DFT results

Q: What does HSE06-D3(BJ)//r2SCAN+rVV10 give for the reaction [CHO2]* + Hf(NMe2)4 → NMe2* + [CHO2]Hf(NMe2)3 (Hf(NMe2)4 = tetrakis(dimethylamido)hafnium) at a full inhibitor layer of HCOOH (bound by HCOOH + OH* → CHO2* + H2O; 4.1 per nm²) on amorphous SiO2 with 4.1 OH per 100 Å² of surface (1.45 nm² cell) (remark: not checked against measurements; an unconfirmed saddle; one patch of a glass that a learned potential made; the slab has a lower form)?
A: The transition-state energy relative to the separated reactants is 0.47 eV and the activation barrier from the adsorbed state is 1.29 eV.